Within HISS, the Os_Hf defect in monoclinic HfO2 (μ_tot(q = -2) = 0 μB, μ_tot(q = -3) = 1 μB) (remark: a lower electronic state was found; one charge is never the lowest (negative U); one vibration describes it poorly; the carrier changes its orbital on the way; the host also self-traps holes; from an extrapolated curve; such barriers missed their lab check, and real ones can be far lower) is found to have a Marcus barrier for hole capture in charge state -3 of 0.74 eV.
A H_i-Pt_Si pair in Si (μ_tot(q = +1) = 0 μB, μ_tot(q = 0) = 1 μB) was studied in HISS (remark: other motions may carry the capture; one vibration describes it poorly; such barriers missed their lab check, and real ones can be far lower), where its Marcus barrier for hole capture in charge state 0 equals 0.07 eV.